DFT results

According to DFT (r2SCAN), the C-F pair (interstitial C and F off-centre on a vacant Mo site) in Mo [Im-3m] (108-site supercell, 2.32 Å apart, sharing no host neighbours, C beside 5 Mo, F beside 3 Mo) (remark: not checked against measurements; may include binding to the vacancy beside F; the interaction reaches far, so further shells and periodic images may matter) has a binding energy (positive if they attract) of 0.774 eV.
According to RPBE on rescaled r²SCAN geometries, the Co_Cu–Ti_Cu defect pair in copper (Cu) [#225] (108-site supercell, 4.39 Å apart, on lattice sites 4.37 Å apart, sharing 2 host neighbours) (remark: the same calculation in r2SCAN missed its lab check on indium's pairs in Cu and Ag) has a binding energy (positive if they attract) of 0.049 eV.
According to PBEsol on rescaled r²SCAN geometries, the Mn_Ru-H_i pair in ruthenium (Ru) [#194] (96-site supercell, 4.48 Å apart, sharing 1 host neighbour, H beside 6 Ru) (remark: not checked against measurements; the functionals find different magnetic states) has a binding energy (positive if they attract) of 0.024 eV.